DFT results

Calculations on Ge5Si8C (R3m) (-2% biaxial strain in the (0001) plane) with r2SCAN meta-GGA yield a density of states within about 0.4 eV of the Fermi level of 0.070 states/eV per atom, an energy relative to the unstrained cell of 11.04 meV/atom and a mean in-plane stress, positive in tension of -4.564 GPa.
Calculations on La4FeCuCo2Ge8 (#8) with HSE06 hybrid DFT yield a density of states within about 0.4 eV of the Fermi level of 0.304 states/eV per atom.
With DFT (PBEsol), we obtain for Zn7S2Se2Te3 (#12) a density of states within about 0.4 eV of the Fermi level of 0.232 states/eV per atom.
Calculations on TiTa3SSe7 (Pm) with r2SCAN meta-GGA yield a density of states within about 0.4 eV of the Fermi level of 0.597 states/eV per atom.
With DFT (PBEsol), we obtain for VMnCo4Ga2 (#166) a density of states within about 0.4 eV of the Fermi level of 0.693 states/eV per atom, a spin polarisation near the Fermi level of 33.43 % and a largest spin moment on one atom of 2.837 μB.
Calculations on CoNi2Sn8 (#2) with DFT-LDA yield a density of states within about 0.4 eV of the Fermi level of 0.464 states/eV per atom.
With r2SCAN meta-GGA, we obtain for Ag12Zn3Sn (P4/mmm) a density of states within about 0.4 eV of the Fermi level of 0.245 states/eV per atom.
Calculations on TiNb2AlC2 (P63/mmc) with MS1 yield a density of states within about 0.4 eV of the Fermi level of 0.295 states/eV per atom.
Calculations on ordered Ba2Ir2GaSi0.5Ge0.5 (#107) (using the Ca4Ir4Ga2SiGe cell parameters) with r2SCAN meta-GGA yield a density of states within about 0.4 eV of the Fermi level of 0.491 states/eV per atom.
Calculations on tetragonal Sr3Ru2O7 (-2% equibiaxial strain in (110)) with HSE06 hybrid DFT yield a density of states within about 0.4 eV of the Fermi level of 0.155 states/eV per atom, a spin polarisation near the Fermi level of -95.79 % and a largest spin moment on one atom of 1.245 μB.
Calculations on Ru2MoAl7Co (#8) with r2SCAN meta-GGA yield a density of states within about 0.4 eV of the Fermi level of 0.316 states/eV per atom, a spin polarisation near the Fermi level of -22.65 %, a shear modulus (Hill average) of 85.48 GPa, a Young's modulus (Hill average) of 217.7 GPa, a largest spin moment on one atom of 1.611 μB and a Poisson's ratio (Hill average) of 0.273.
Calculations on PuGe2 (C2/c) (+2.25% uniaxial strain along [001], other dimensions held) with DFT (PBEsol) (remark: doubtful: the cells may differ in a second way, such as a distortion that only some of them made, so their differences needn't come from the stated change) yield a density of states within about 0.4 eV of the Fermi level of 2.146 states/eV per atom, an energy relative to the unstrained cell of 2.920 meV/atom and a uniaxial stress, positive in tension of 2.159 GPa.
With vdW-DF-cx, we obtain for TaNb6Co6 (#166) (+1.5% equibiaxial strain in (10-10)) a density of states within about 0.4 eV of the Fermi level of 1.138 states/eV per atom.
Calculations on Lu2Br5 (P21/m) with HISS (remark: doubtful: the average over energy may be far from the value at the Fermi level itself, and can even change the other way) yield a density of states within about 0.4 eV of the Fermi level of 0.349 states/eV per atom.
Calculations on Y8Te3 (R-3m) with DFT (PBEsol) yield a density of states within about 0.4 eV of the Fermi level of 1.129 states/eV per atom.
Calculations on ordered SnS0.2SeTe0.8 (#156) (+2% equibiaxial strain in (0001)) with SCAN yield a density of states within about 0.4 eV of the Fermi level of 0.250 states/eV per atom.
With HSE06 hybrid DFT, we obtain for Cu3IrAl8 (#221) a density of states within about 0.4 eV of the Fermi level of 0.351 states/eV per atom, a shear modulus (Hill average) of 52.21 GPa, a Young's modulus (Hill average) of 134.3 GPa, an elastic constant C11 of 155.3 GPa, an elastic constant C12 of 79.62 GPa and an elastic constant C44 of 64.80 GPa.
With MS1, we obtain for ZrIrSi (#62) a density of states within about 0.4 eV of the Fermi level of 0.507 states/eV per atom.
Calculations on BaCr4InO7 (#216) with r2SCAN meta-GGA yield a density of states within about 0.4 eV of the Fermi level of 0.477 states/eV per atom, a spin polarisation near the Fermi level of 99.04 % and a largest spin moment on one atom of 3.013 μB.
With HSE03, we obtain for ordered Ca2Cu4Si0.5Ge0.5As3 (#121) a density of states within about 0.4 eV of the Fermi level of 0.226 states/eV per atom.
Calculations on ordered Ta0.25Nb0.75W0.5Mo1.5 (#71) (under 12 GPa) with SOGGA yield a density of states within about 0.4 eV of the Fermi level of 0.494 states/eV per atom.
With r2SCAN meta-GGA, we obtain for Hf8Ru3Zn (#123) a density of states within about 0.4 eV of the Fermi level of 0.799 states/eV per atom, a shear modulus (Hill average) of 76.31 GPa, a Young's modulus (Hill average) of 194.8 GPa, an elastic constant C11 of 277.7 GPa, an elastic constant C12 of 79.07 GPa and an elastic constant C13 of 99.16 GPa.
With r²SCAN+rVV10, we obtain for NiPdIn2 (#25) (+0.5% equibiaxial strain in (001)) a density of states within about 0.4 eV of the Fermi level of 0.392 states/eV per atom, an energy relative to the unstrained cell of 0.553 meV/atom and a mean in-plane stress, positive in tension of 0.997 GPa.
With r2SCAN meta-GGA, we obtain for Pd5Ga (Pmmn) a density of states within about 0.4 eV of the Fermi level of 0.856 states/eV per atom, a shear modulus (Hill average) of 23.23 GPa, a Young's modulus (Hill average) of 66.82 GPa, a Poisson's ratio (Hill average) of 0.438, a longitudinal speed of sound in a polycrystal of 4.324 km/s and a transverse speed of sound in a polycrystal of 1.432 km/s.